We ran PBE+D3(BJ) on VPt3Se8 in P2/m and found that its magnetization M is 0.13 μB/atom.
When CuVP2S6 in C2 is calculated with DFT-LDA, the magnetization M is 0.20 μB/atom.
When LiScFe2O4 in P4/mmm (P = 2 GPa) is calculated with DFT (PBE), the magnetization M is 0.68 μB/atom.
When Mn2NiMgAl4 in Pmmm is calculated with DFT-LDA, the magnetization M is 0.60 μB/atom.